(CH3)2NNH2 on the (110) surface of molybdenum by optB88-vdW//rev-vdW-DF2 (remark: the same calculation in rev-vdW-DF2 missed its lab check on binding energies) => ΔG<sub>ads</sub> (harmonic approximation, 200 °C, 10 Pa) -0.42 eV, ΔG<sub>ads</sub> (harmonic approximation, 300 °C, 10 Pa) -0.14 eV, ΔG<sub>ads</sub> (harmonic approximation, 400 °C, 10 Pa) 0.13 eV